Calculated properties

* AuPt (space group P6₃/mmc): HSE N(E) within ~0.2 eV of EF 0.405 states/eV per atom, mean Fermi speed 8.902 10⁵ m/s
* AlGaNi₂ (space group P6₃/mmc): GGA-PBEsol N(E) within ~0.2 eV of EF 0.445 states/eV per atom